DFT results

Formula & Symmetry & Case & Theory & Remark & Result \\
\hline
reaction Ru(cod)(CO)3* → Ru(CO)3* + cod* on Ru(0001) & - & cod: 1,5-cyclooctadiene & harmonic transition-state theory on optB88-vdW//rev-vdW-DF2 & the same calculation in rev-vdW-DF2 missed its lab check on barriers & log₁₀(k_−1/s⁻¹), reverse step, per site with θ = 1 for each reacting adsorbate, T = 300 °C -7.0; log10 of the reactive sticking coefficient at 300 °C 0.0 \\
Si & Fd-3m & inclusion of four hexagonally stacked layers on (111), both faces together & HSE06 on r2SCAN geometries & not checked against measurements & planar fault energy 117 mJ/m² \\
alpha-Al2O3 & - & manganese-on-aluminum substitution, charge state +1, 3 unpaired electrons & DFT (r2SCAN) & - & on-site IFC of Mn (softest axis) 32.1 eV/Å²; intermediate principal value of the onsite force-constant tensor Φii of the manganese atom 34.1 eV/Å²; on-site force constant of Mn along the stiffest direction 34.1 eV/Å² \\
WSi2 & I4/mmm & free-standing [100] nanowire (d = 1.65 nm), 51 atoms/cell, cell formula W17Si34 & PBEsol on rescaled r2SCAN geometries & functionals differ widely on its moments & Fermi-level DOS per atom 0.574 states/(eV atom) \\
underdense amorphous InGaZnO4 of density 5.53 g/cm³ & - & O atom (bonded to 1 Ga and 2 Zn; 1.96 Å from the defect) at interstitial H (charge +1; as a hydroxyl; nearest metals Zn at 2.5 Å, Ga at 2.5 Å, Zn at 2.5 Å, Ga at 2.7 Å and Zn at 3.0 Å) & LAK on r2SCAN geometries & such values missed their lab check; a learned potential made the glass & ¹⁷O quadrupolar coupling constant C_Q -3.28 MHz \\
bare W(110) slab & - & reaction Mo(PhEt)2 → C16H19Mo* + H* (by C-H scission; Mo(PhEt)2 = bis(ethylbenzene)molybdenum) at a full inhibitor layer of 3-hexyne (bound by hexyne → C6H9* + ½ H2; 3.4 per nm²), 1.48 nm² slab cell, gas phase at 10 Pa & transition-state theory on optB88-vdW//r2SCAN+rVV10 & not checked against measurements; with estimated vibrations & Arrhenius activation energy Ea with the adsorbed state as initial state, T = 250 °C 1.80 eV; log10 k_fwd (k_fwd in s⁻¹, adsorbed reactant) at 250 °C -5.7; log10 of the reverse rate constant in s⁻¹ at 250 °C 8.2 \\
*SiF3I → *SiF2I + *F on CoSi2(111) (Si-terminated) & - & - & optB88-vdW//rev-vdW-DF2 & the same calculation in rev-vdW-DF2 missed its lab check; a lower path, on which other bonds change too, may exist & transition-state energy relative to the adsorbed reactant 1.07 eV; transition-state energy relative to the gas-phase reactant 0.64 eV \\
amorphous SiO2 (4.1 F nm⁻²) & - & ligand transfer F* + HCl → Cl* + HF, which hands Cl to a top Si atom (originally bonded to 3 O and 1 F), A = 1.45 nm² per surface cell & HSE06-D3(BJ)//r2SCAN+rVV10 & r2SCAN+rVV10 missed its lab check on barriers; one patch of a glass that a learned potential made & reaction barrier with respect to the adsorbed reactant 1.96 eV; apparent activation barrier relative to the separated reactants 1.65 eV; reverse barrier from the adsorbed products 1.43 eV; overall activation energy with desorption included, taken as the largest climb from any state to a later one 1.96 eV \\
rock salt-type GaN:Ca,Ta (16.7% Ca, 8.33% Ta, relative to all cations) & - & σ = 0, single SQS configuration, Ga36Ca8Ta4N48 & r2SCAN+rVV10 & not checked against measurements & a-axis lattice constant 4.435 Å \\
amorphous InGaO_x (In/Ga = 1/5) & - & O atom (bonded to 3 Ga; 3.55 Å from the defect) at interstitial H (charge +1; as a hydroxyl; nearest metals Ga at 2.4 Å, Ga at 2.5 Å, In at 2.7 Å, Ga at 2.8 Å and Ga at 3.0 Å) & LAK on r2SCAN geometries & such values missed their lab check; a learned potential made the glass & ¹⁷O quadrupolar coupling constant C_Q 4.64 MHz \\
free-standing (-111) slab of monoclinic (P21/c) HfO2 with 6 cation layers & - & bare, doped with 1 Ta for Hf and 1 N for O per 44 Å² cell, dopants in the second cation layer & r2SCAN on r2SCAN+rVV10 geometries & not checked against measurements & solution energy (taking up monoclinic TaON and giving off monoclinic HfO2) 0.278 eV per Ta; doping-induced change in the vacuum level difference (dopant-side surface minus opposite surface) 0.14 eV \\
cleavage of the Mn(CO)3–CO bond in gas-phase Mn(CO)4 & - & - & B2GP-PLYP-D3(BJ)//ωB97X-D3(BJ) & not checked against measurements; a ground state's spin is unsure; spin-contaminated & bond dissociation energy (BDE) at 0 K 2.17 eV \\
Mg2Rh & I4/mmm & (111) surface orientation, [1-10] transport direction, no grain boundaries, purely diffuse surface scattering & r2SCAN + a Boltzmann size-effect model & not checked against measurements; its bulk resistivity comes from a calculation that missed its lab check & line resistivity at 295 K (5 nm CD, aspect ratio 1) 34.1 μΩ·cm; line resistivity at 295 K (10 nm CD, aspect ratio 1) 20.4 μΩ·cm; line resistivity at 295 K (20 nm CD, aspect ratio 1) 13.5 μΩ·cm \\
formation of Ta(NH)* and N(CH3)2* from Ta(N(CH3)2)(NH)* on the N-terminated (10-11) facet of ε-phase TaN & - & - & RPBE//rev-vdW-DF2 & - & transition-state energy relative to the adsorbed reactant 0.79 eV \\
an O vacancy near the interface of amorphous HfO2 on amorphous InGaZnO4 & - & 0.7 Å into the amorphous HfO2 from interface 2, total charge +1, reaction: H in the O vacancy → the vacancy + H on a nearby anion & HSE06 + transition-state theory with a kT/h prefactor & one path at one site in one model; not checked against measurements & base-10 logarithm of the zero-point-corrected forward rate in s⁻¹ at 125 °C -10.8; base-10 logarithm of the zero-point-corrected forward rate in s⁻¹ at 400 °C -0.9; log10 kr (s⁻¹, ZPE-corrected, T = 125 °C) 8.5; log10 kr (s⁻¹, ZPE-corrected, T = 400 °C) 10.5 \\
the gas-phase dissociation HfCp2Cl2 → HfCp2Cl + Cl & - & - & B2GP-PLYP-D3(BJ)//ωB97X-D3(BJ) & not checked against measurements & bond dissociation energy (BDE) at 0 K 4.72 eV \\
AlN & P63mc & ordered alloy with B on 1 of 6 Al sites, wurtzite structure, neutral Al5BN6 cell of symmetry P31m, in shear on (10-10) along [-12-10], other stresses relaxed & DFT (r2SCAN) & - & strain normal to the shear plane at 1.4% shear strain 0.0 %; strain normal to the shear plane at 3.5% shear strain 0.1 %; strain normal to the shear plane at 7% shear strain 0.5 %; strain normal to the shear plane at 10.5% shear strain 1.0 %; strain normal to the shear plane at 14% shear strain 1.6 %; strain normal to the shear plane at 17.5% shear strain 2.4 % \\
a free-standing (01-12) film of 14 cation layers cut from α (corundum, R-3c) Ga2O3 & - & indexed on a 5.0 × 5.0 × 13.4 Å cell, bare & PBEsol on r2SCAN+rVV10 geometries & not checked against measurements & specific surface energy (mean of both faces) 1.39 J m⁻²; energy relative to the bulk β (C2/m) phase 189.7 meV per cation; energy of the crystal that it was cut from relative to the bulk β (C2/m) phase 24.7 meV per cation; magnitude of the vacuum potential step across the slab 0.00 eV \\
OH-terminated amorphous HfO2 (6.7 OH/nm²) & - & reaction O-HfCl3* + H2O → O-HfCl2(OH)* + HCl (co-reactant's ligand exchange; following O-H* + HfCl4 → O-HfCl3* + HCl; the grafted Hf is bonded to one O and one OH of the surface), lateral cell area of 1.19 nm² & r2SCAN+rVV10 & this method missed its lab check on barriers; one patch of a glass that a learned potential made; the barrier may be largely the molecule's release from another site & activation energy with respect to the adsorbed reactant 0.95 eV; relative energy of the transition state (zero = separated reactants) 0.02 eV; reverse barrier relative to an intermediate state 0.18 eV; overall reaction barrier, maximum energy rise from any state to a subsequent state, including product desorption 1.35 eV \\
the reaction MoF5* → MoF4* + F* on Mo(111) & - & - & harmonic transition-state theory on RPBE//rev-vdW-DF2 & it probably has a faster way to split; no saddle, as the path falls straight to the products; a reactant or product has no intact minimum; further bonds break past the saddle & log10 of the reactive sticking coefficient at 300 °C 0.0 \\
amorphous In-Ga-Zn oxide (In:Ga:Zn = 4:2:3) & - & O atom (bonded to 3 In and 1 Zn; 3.44 Å from the defect) at interstitial H (charge -1; as a hydroxyl; nearest metals Zn at 2.6 Å, In at 2.6 Å, In at 2.7 Å, Ga at 2.8 Å and Ga at 3.1 Å) & LAK on r2SCAN geometries & such values missed their lab check; a learned potential made the glass; it may ionize in a larger cell; metals trap two of the electrons, and in HSE06 such forms are almost never as stable as charge +1 & ¹⁷O quadrupolar coupling constant C_Q 3.81 MHz \\
an isolated pair of neutral Sc and In atoms & - & lowest electronic state found, relative to the separate atoms & scalar-relativistic ωB97M-V & not checked against measurements & pair potential V(r) at r = 0.7 Å 584.9 eV; pair potential V(r) at r = 0.8 Å 354.8 eV; pair potential V(r) at r = 0.9 Å 226.7 eV; pair potential V(r) at r = 1 Å 150.4 eV; pair potential V(r) at r = 1.1 Å 101.9 eV; pair potential V(r) at r = 1.2 Å 69.78 eV \\
initially unpassivated copper (100) surface with oxygen adsorbed to an areal density of 1.0 atoms/nm² & - & A = 1.01 nm² per surface cell & r2SCAN+rVV10 & - & number of broken back bonds per cell 0.0 \\
gas-phase reaction HfCl4 + HF → HfFCl3 + HCl & - & - & transition-state theory on r2SCAN-D4//PBE0-D3(BJ) & not checked against measurements; the reactants first form a complex; the barrier from the reactants' complex may be much higher & log10 of the effective first-order rate constant in s⁻¹ for 100 Pa of coreactant at 200 °C 4.6; log10 of the effective first-order rate constant in s⁻¹ for 100 Pa of coreactant at 300 °C 4.4; log10 of the effective first-order rate constant in s⁻¹ for 100 Pa of coreactant at 400 °C 4.3 \\